Calculated properties

Cd2Ge2Sb3P (space group C2); r2SCAN+rVV10 (remark: the crystal is unstable); reaction energy for release of solid Cd -0.17 eV per Cd atom